Computed values

DFT (PBEsol) run on cubic Ca2AuSb (Fm-3m, no. 225) finished: isotropic shear modulus μ (Hill approximation) = 30.38 GPa, Hill Young's modulus EH = 76.05 GPa, C11 = 102.8 GPa, C12 = 25.15 GPa, C44 = 25.77 GPa
DFT (PBEsol) run on CuAu-I-type Ga2AsSb finished: isotropic shear modulus μ (Hill approximation) = 34.76 GPa, Hill Young's modulus EH = 87.11 GPa, C11 = 109.4 GPa, C12 = 24.25 GPa, C13 = 42.18 GPa, C33 = 93.15 GPa
PET-OMAD-S (machine-learned potential) run on Zr3AlCN (P-3m1) finished: isotropic shear modulus μ (Hill approximation) = 98.24 GPa, Hill Young's modulus EH = 239.8 GPa, C11 = 276.2 GPa, C12 = 79.71 GPa, C13 = 82.47 GPa, C33 = 247.2 GPa
PET-OMAD-S (machine-learned potential) run on orthorhombic TiMoN (Pmn21, no. 31) finished: isotropic shear modulus μ (Hill approximation) = 120.2 GPa, Hill Young's modulus EH = 309.2 GPa, Hill-averaged Poisson ratio = 0.286, polycrystalline longitudinal elastic wave velocity vl = 7.339 km s⁻¹, isotropic aggregate VS = 4.017 km s⁻¹, Debye temperature (elastic) = 587.0 K
PET-OMat-S (machine-learned potential) run on hexagonal Y4C2SbAs (P-6m2, no. 187) finished: isotropic shear modulus μ (Hill approximation) = 40.68 GPa, Hill Young's modulus EH = 105.2 GPa, C11 = 130.9 GPa, C12 = 67.80 GPa, C13 = 53.15 GPa, C33 = 155.6 GPa
MACE-MPA-0 (machine-learned potential) run on tetragonal LaZnAl3 (I-4m2, no. 119) finished: isotropic shear modulus μ (Hill approximation) = 38.62 GPa, Hill Young's modulus EH = 98.39 GPa, C11 = 122.0 GPa, C12 = 31.56 GPa, C13 = 56.84 GPa, C33 = 122.2 GPa
DFT (PBEsol) run on Na4AuI2Cl (P2/m) finished: isotropic shear modulus μ (Hill approximation) = 10.01 GPa, Hill Young's modulus EH = 25.57 GPa, Hill-averaged Poisson ratio = 0.278, polycrystalline longitudinal elastic wave velocity vl = 2.773 km s⁻¹, isotropic aggregate VS = 1.538 km s⁻¹
PET-MAD-S 1.6 (machine-learned potential) run on hexagonal MgHf4InN2 (P-6m2, no. 187) finished: isotropic shear modulus μ (Hill approximation) = 73.48 GPa, Hill Young's modulus EH = 182.6 GPa, C11 = 235.5 GPa, C12 = 53.87 GPa, C13 = 67.98 GPa, C33 = 213.1 GPa
MACE-MPA-0 (machine-learned potential) run on rhombohedral Pb3CdSe3Te (R3m, no. 160) finished: isotropic shear modulus μ (Hill approximation) = 15.22 GPa, Hill Young's modulus EH = 41.03 GPa, C11 = 61.20 GPa, C12 = 38.90 GPa, C13 = 35.33 GPa, C33 = 64.21 GPa
DFT (r2SCAN) run on trigonal Pb3S2Se (P-3m1, no. 164) finished: isotropic shear modulus μ (Hill approximation) = 31.24 GPa, Hill Young's modulus EH = 79.00 GPa, C11 = 95.32 GPa, C12 = 29.79 GPa, C13 = 42.63 GPa
PET-MAD-S 1.6 (machine-learned potential) run on rhombohedral CaZnSbH (R-3m, no. 166) finished: isotropic shear modulus μ (Hill approximation) = 31.74 GPa, Hill Young's modulus EH = 77.22 GPa, C11 = 96.11 GPa, C12 = 25.24 GPa, C13 = 21.00 GPa, C33 = 83.26 GPa
DFT (PBEsol) run on CuHg2GaS4 (I-4) finished: isotropic shear modulus μ (Hill approximation) = 24.21 GPa, Hill Young's modulus EH = 65.32 GPa, C11 = 92.82 GPa, C12 = 63.65 GPa, C13 = 62.09 GPa, C33 = 87.29 GPa
MACE-MPA-0 (machine-learned potential) run on monoclinic KRbLaYTe4 (P2/m, no. 10) finished: isotropic shear modulus μ (Hill approximation) = 13.55 GPa, Hill Young's modulus EH = 34.06 GPa, Γ-point frequency of the computational cell's topmost phonon branch = 153.7 1/cm, Hill-averaged Poisson ratio = 0.257, polycrystalline longitudinal elastic wave velocity vl = 3.012 km s⁻¹, isotropic aggregate VS = 1.723 km s⁻¹
PET-OMAD-S (machine-learned potential) run on orthorhombic RuIn2 (Fddd, no. 70) finished: isotropic shear modulus μ (Hill approximation) = 46.47 GPa, Hill Young's modulus EH = 124.6 GPa, Hill-averaged Poisson ratio = 0.340, polycrystalline longitudinal elastic wave velocity vl = 4.343 km s⁻¹, isotropic aggregate VS = 2.136 km s⁻¹, Debye temperature (elastic) = 272.6 K
GFN1-xTB (tight binding) run on cubic Cu7Ge (Fm-3m, no. 225) finished: isotropic shear modulus μ (Hill approximation) = 14.12 GPa, Hill Young's modulus EH = 39.90 GPa, C11 = 88.90 GPa, C12 = 69.39 GPa, C44 = 18.10 GPa, Hill-averaged Poisson ratio = 0.412
MACE-MPA-0+D3(BJ) (machine-learned potential) run on K5AuO2Te (P4/mmm) finished: isotropic shear modulus μ (Hill approximation) = 10.86 GPa, Hill Young's modulus EH = 28.31 GPa, C11 = 43.43 GPa, C12 = 9.27 GPa, C13 = 14.21 GPa, C33 = 56.49 GPa
PET-MAD-S 1.6 (machine-learned potential) run on Fr2NbOF5 (I4mm) finished: isotropic shear modulus μ (Hill approximation) = 3.86 GPa, Hill Young's modulus EH = 10.31 GPa, C11 = 24.19 GPa, C12 = 4.76 GPa, C13 = 3.86 GPa, C33 = 21.24 GPa
DFT (PBEsol) run on rhombohedral NaBiSeTe (R3m, no. 160) finished: isotropic shear modulus μ (Hill approximation) = 18.96 GPa, Hill Young's modulus EH = 47.80 GPa, C11 = 68.53 GPa, C12 = 20.72 GPa, C13 = 21.14 GPa
PET-OMat-S (machine-learned potential) run on CrCu3As2 (P-4m2) finished: isotropic shear modulus μ (Hill approximation) = 35.60 GPa, Hill Young's modulus EH = 95.98 GPa, C11 = 152.1 GPa, C12 = 65.29 GPa, C13 = 80.51 GPa, C33 = 206.4 GPa
DFT (PBEsol) run on rhombohedral Ba2AuP (R-3m, no. 166) finished: isotropic shear modulus μ (Hill approximation) = 14.93 GPa, Hill Young's modulus EH = 38.41 GPa, C11 = 53.22 GPa, C12 = 17.68 GPa, C13 = 24.26 GPa
PET-OMAD-S (machine-learned potential) run on monoclinic Sn5S3Se2 (C2/m, no. 12) finished: isotropic shear modulus μ (Hill approximation) = 23.07 GPa, Hill Young's modulus EH = 60.65 GPa, Hill-averaged Poisson ratio = 0.315, polycrystalline longitudinal elastic wave velocity vl = 3.865 km s⁻¹, isotropic aggregate VS = 2.010 km s⁻¹, Debye temperature (elastic) = 230.1 K
PET-OMat-S (machine-learned potential) run on tetragonal BaZnSiGe2 (I4mm, no. 107) finished: isotropic shear modulus μ (Hill approximation) = 24.94 GPa, Hill Young's modulus EH = 64.86 GPa, C11 = 82.68 GPa, C12 = 48.22 GPa, C13 = 34.11 GPa, C33 = 88.99 GPa
MACE-MPA-0 (machine-learned potential) run on trigonal HfCo2ZnGe2 (P-3m1, no. 164) finished: isotropic shear modulus μ (Hill approximation) = 52.88 GPa, Hill Young's modulus EH = 140.8 GPa, C11 = 260.5 GPa, C12 = 121.8 GPa, C13 = 94.11 GPa, C33 = 162.7 GPa
PET-MAD-S 1.6 (machine-learned potential) run on monoclinic Sc4NbTe4 (C2/m, no. 12) finished: isotropic shear modulus μ (Hill approximation) = 26.79 GPa, Hill Young's modulus EH = 68.70 GPa, Hill-averaged Poisson ratio = 0.282, polycrystalline longitudinal elastic wave velocity vl = 3.980 km s⁻¹, isotropic aggregate VS = 2.193 km s⁻¹, Debye temperature (elastic) = 245.8 K
DFT (PBEsol) run on Al5P3AsSb (R3m) finished: isotropic shear modulus μ (Hill approximation) = 39.61 GPa, Hill Young's modulus EH = 101.0 GPa, C11 = 134.2 GPa, C12 = 47.31 GPa, C13 = 40.08 GPa, C33 = 147.4 GPa
PET-OMAD-S (machine-learned potential) run on TaZrC (P3m1) (remark: doubtful: the cell is unstable against strain in DFT) finished: isotropic shear modulus μ (Hill approximation) = 72.42 GPa, Hill Young's modulus EH = 189.1 GPa, C11 = 319.6 GPa, C12 = 84.96 GPa, C13 = 87.94 GPa, C33 = 298.6 GPa
DFT (PBEsol) run on cubic Na2TiTeO6 (Fm-3m, no. 225) finished: isotropic shear modulus μ (Hill approximation) = 109.8 GPa, Hill Young's modulus EH = 272.1 GPa, C11 = 368.3 GPa, C12 = 75.97 GPa, C44 = 90.61 GPa
DFT (PBEsol) run on tetragonal ScYN2 (P4/nmm, no. 129) finished: isotropic shear modulus μ (Hill approximation) = 138.5 GPa, Hill Young's modulus EH = 331.9 GPa, C11 = 367.8 GPa, C12 = 91.73 GPa, C13 = 89.33 GPa, C33 = 371.6 GPa
EAM (force field) run on FeNiCu2 (I-4m2) finished: isotropic shear modulus μ (Hill approximation) = 51.56 GPa, Hill Young's modulus EH = 136.9 GPa, C11 = 163.3 GPa, C12 = 113.4 GPa, C13 = 119.4 GPa, C33 = 161.2 GPa
DFT (PBEsol) run on rhombohedral Li3NbSe3Te (R3m, no. 160) finished: isotropic shear modulus μ (Hill approximation) = 4.70 GPa, Hill Young's modulus EH = 12.09 GPa, C11 = 16.63 GPa, C12 = 5.12 GPa, C13 = 7.55 GPa
PET-OMAD-S (machine-learned potential) run on triclinic GePb2Si2C4Sn (P1, no. 1) finished: isotropic shear modulus μ (Hill approximation) = 71.11 GPa, Hill Young's modulus EH = 177.6 GPa, Γ-point frequency of the computational cell's topmost phonon branch = 726.1 1/cm, E_mix (ref. GeSi4C4Sn and GePb4C4Sn, both I-4) = 31.54 meV per atom, Hill-averaged Poisson ratio = 0.248, polycrystalline longitudinal elastic wave velocity vl = 5.380 km s⁻¹
MACE-MPA-0 (machine-learned potential) run on KCdClBr2 (P21/m) (remark: doubtful: it relaxed to a cell whose proportions differ from the given one's by over 8%) finished: isotropic shear modulus μ (Hill approximation) = 4.34 GPa, Hill Young's modulus EH = 11.25 GPa, Hill-averaged Poisson ratio = 0.297, polycrystalline longitudinal elastic wave velocity vl = 2.104 km s⁻¹, isotropic aggregate VS = 1.131 km s⁻¹, Debye temperature (elastic) = 116.1 K